Simulation summary

Task: estimate the DFT-PBE result for YPbPS in P4/mmm (+2.4% biaxial strain in the (001) plane, other dimensions held).
Answer: DOS within ~0.2 eV of EF 0.072 states/eV per atom, strain-induced change in total energy 15.34 meV per atom and avg. in-plane stress (+ = tension) 4.003 GPa

Q: What does optB88-vdW give for Au2Bi3Ga2Sb in Pm, No. 6 (remark: doubtful)?
A: The DOS within ~0.2 eV of EF is 0.434 states/eV per atom.

Q: What does SCAN give for IrMoPtW in Pmm2, No. 25 (-2% [001] uniaxial strain)?
A: The DOS within ~0.2 eV of EF is 0.427 states/eV per atom, the avg. Fermi velocity vF is 6.077 10⁵ m/s and the longitudinal stress in uniaxial tension (+) or compression (−) is -12.10 GPa.

Q: What does DFT-PBEsol give for CNbSiW in R3m, No. 160 (biaxial ε∥ = +3.6%, (0001) plane)?
A: The DOS within ~0.2 eV of EF is 0.709 states/eV per atom, the avg. Fermi velocity vF is 3.910 10⁵ m/s, the strain-induced change in total energy is 20.39 meV per atom and the avg. in-plane stress (+ = tension) is 7.191 GPa.

Q: What does DFT-r2SCAN give for NbSe4W in P-6m2, No. 187?
A: The DOS within ~0.2 eV of EF is 0.436 states/eV per atom.

Task: estimate the DFT (LDA) result for BaTl2 in P6_3/mmc, No. 194 (remark: doubtful).
Answer: DOS within ~0.2 eV of EF 0.163 states/eV per atom

Q: What does WC give for TeMoO6 in P4/mmm (remark: doubtful)?
A: The DOS within ~0.2 eV of EF is 0.124 states/eV per atom.

Task: estimate the DFT-PBE result for CGaSnV in P3m1, No. 156.
Answer: DOS within ~0.2 eV of EF 0.604 states/eV per atom, avg. Fermi velocity vF 2.634 10⁵ m/s, spin polarization near EF 11.79 % and largest atomic spin magnetic moment 0.219 μ_B

Q: What does DFT-PBE give for BaHfInSi2 in Cmmm (at 1.5 GPa)?
A: The DOS within ~0.2 eV of EF is 0.392 states/eV per atom.

Q: What does DFT-PBE give for BiNa2O6Ta in P4/mmm, No. 123 (-1% [100] uniaxial strain) (remark: doubtful)?
A: The DOS within ~0.2 eV of EF is 0.134 states/eV per atom.

Q: What does DFT-PBE give for PtTe4V in P2/m, No. 10 (6 GPa)?
A: The DOS within ~0.2 eV of EF is 0.535 states/eV per atom, the spin polarization near EF is 41.28 % and the largest atomic spin magnetic moment is 1.469 μ_B.

Q: What does DFT-PBEsol give for C2MgNb in P4/mmm, No. 123?
A: The DOS within ~0.2 eV of EF is 0.478 states/eV per atom and the avg. Fermi velocity vF is 4.679 10⁵ m/s.